Simulation summary

Cu2NI (C2)
functional: TPSS
remark: doubtful: it includes the strain energy of another functional's geometry
formation energy: 0.5 eV per atom

Pb<sub>4</sub>Cr<sub>2</sub>O<sub>7</sub> (Cmce)
functional: PBE+U
formation energy: -1.6 eV per atom

NaScRu<sub>2</sub>O<sub>6</sub> (I-42m)
functional: optB86b-vdW
remark: doubtful: it includes the strain energy of another functional's geometry
formation energy: -1.8 eV per atom

WVCN (P2/m)
functional: DFT-PBEsol
formation energy: -0.6 eV per atom

RuW<sub>7</sub> (Im-3m)
functional: SevenNet-l3i5 (machine-learned potential)
formation energy: 0.0 eV per atom

tetragonal perovskite SrRuO<sub>3</sub> (I4/mcm)
functional: DFT-PBEsol
formation energy: -1.9 eV per atom

Mg<sub>2</sub>CdZnS<sub>4</sub> (P4mm)
functional: DFT-PBEsol
formation energy: -1.0 eV per atom

PbTiCSn (P3m1)
functional: DFT-PBEsol
formation energy: 0.5 eV per atom